Formula; Functional; Remark; Result
the reaction NH* + O* → OH* + N* on Si-terminated IrSi(011) (axes b < a < c); r2SCAN+rVV10//rev-vdW-DF2; not checked against measurements; surface reaction energy ΔE, each adsorbate in its own cell -0.27 eV
reaction cyclo[CH(Si)CHCHCHCH]* → (Cp)* + Si* on Si/Ti-terminated C54-TiSi2(131) (axes a < b < c); rev-vdW-DF2; the saddle is mainly another motion than the bond's breaking; "transition-state Si–C bond length for the bond being broken 2.02 Å; TS imaginary mode frequency with a frozen slab (absolute value) 38 cm^-1; net charge on the adsorbate at the saddle point (Bader partitioning) -0.40 e; ZPE correction to E_a,fwd 0.00 eV"